{"formula": "SiS₂", "sg": "R3", "xc": "at 0 K, r2SCAN", "max. clamped EO coefficient rij [pm/V]": 3.67, "maximum clamped electro-optic figure of merit n³r [pm/V]": 33.1, "max. n³r^S/ε (ε parallel to the field) [pm/V]": 5.35}
{"formula": "HfTaHg5Te", "sg": "P4/nmm", "xc": "r2SCAN+rVV10", "magnetic moment [μ_B/atom]": 0.00}
{"formula": "alabandite (MnS)", "xc": "HSE06+D3", "theoretical bandgap [eV]": 2.75}
{"formula": "Th₂SbN₂", "sg": "I4/mmm", "xc": "r²SCAN", "heat of formation [eV/atom]": -1.75}
{"formula": "La₂GeCl₂", "sg": "R3̄m", "case": "temperature: 300", "xc": "Boltzmann equation in PET-MAD, on a structure that the potential relaxed and DFT didn't", "coherence (tunnelling) conductivity normalised to total κL at 300 K (BTE, MLIP force constants) [%]": 2, "relative contribution of four-phonon processes to the scattering of heat-carrying modes at 300 K, from the Boltzmann transport equation with a machine-learned potential [%]": 8, "phonon mean free path at 50% cumulative lattice thermal conductivity at 300 K (BTE, machine-learning potential) [nm]": 27.3}
{"formula": "Cu3NbSe2S2", "sg": "Cmm2", "xc": "HSE06", "theoretical minimum vertical gap between the valence and conduction bands [eV]": 2.80}
{"formula": "HoCu₃Cl₆", "sg": "P31m", "xc": "r²SCAN", "remark": "4f moments left out", "magnetic moment [μ_B/atom]": 0.00}
{"formula": "NaYS2", "sg": "R-3m", "xc": "r²SCAN", "r2SCAN-calculated ε_inf": 4.74}